Computed values

DFT (LDA) predicts that TiAl3 (titanium trialuminide) in Pm-3m (on the lattice of HfAl3) (remark: doubtful) has a mean Fermi velocity of 4.884 10⁵ m/s.

DFT-PBEsol gives BaPtGe (barium platinum germanide) in P-6m2 (on the lattice of BaPtSb) (remark: doubtful) a mean Fermi velocity of 3.385 10⁵ m/s.

PBE+D3(BJ) predicts that HgInO2 (mercury indium oxide) in P4mm (on the lattice of AuInO2) (remark: doubtful) has a mean Fermi velocity of 4.757 10⁵ m/s.

revTPSS gives ZrTiGe2 (zirconium titanium germanide) in R-3m (remark: doubtful) a mean Fermi velocity of 3.818 10⁵ m/s.